Simulation summary

monolayer TiS3 on IrO2(110) / r2SCAN+rVV10 (remark: the sheet didn't stay whole) / energy per unit area to separate the interface into unrelaxed slabs: 1.268 J m⁻² / interfacial spacing: 1.994 Å / contact work function: 6.005 eV / ΔE<sub>vac</sub> on adding the sheet: -1.149 eV
ZrO<sub>2</sub> (001) (P4<sub>2</sub>/nmc) contacted by ZrB<sub>2</sub> (11-20) (P6/mmm) / r2SCAN+rVV10 with HSE06 band edges (remark: this method failed a lab check: a barrier's change between two metals on one substrate) / n-type barrier height: 1.68 eV / p-type barrier height: 4.02 eV
CoSn (10-10) (P6/mmm) deposited on AgGaSe<sub>2</sub> (110) (I-42d) / r2SCAN+rVV10 / d<sub>min</sub> (film–substrate): 2.30 Å / interface dipole (ID): -0.59 eV
interface between Hf<sub>5</sub>Ga<sub>3</sub> and Ga<sub>2</sub>AsSb (001) / DFT (r2SCAN) / γ<sub>int</sub>: 0.31 J m⁻²
TbAsO<sub>4</sub> (100) (I4<sub>1</sub>/amd) deposited on HfS<sub>2</sub> (0001) (P-3m1) / r2SCAN+rVV10 / W<sub>sep</sub>: 0.34 J m⁻² / d<sub>min</sub> (film–substrate): 2.93 Å / interface dipole (ID): 0.24 eV
amorphous Y0.7P0.3O1.8 on monolayer WSe2 / r2SCAN with hybrid band edges (remark: a learned potential made the glass; this method failed its lab check) / electron tunneling barrier: 3.003 eV / hole tunneling barrier: 2.295 eV
Rh (111) (Fm-3m) deposited on InSe (0001) (P-6m2) / r2SCAN+rVV10 (remark: this method failed a lab check: work of separation) / W<sub>sep</sub>: 1.15 J m⁻²
ScAl<sub>3</sub>C<sub>3</sub> (10-12) (P6<sub>3</sub>/mmc)/BP (110) (F-43m) junction / r2SCAN+rVV10 with HSE06 band edges / valence band offset (film relative to the substrate): 0.04 eV / conduction band offset (film relative to the substrate): -1.18 eV